Sc2GeSnO7 (Cm)
functional: DFT (PBE)
remark: without LO-TO splitting
top zone-centre optical mode: 903 cm^-1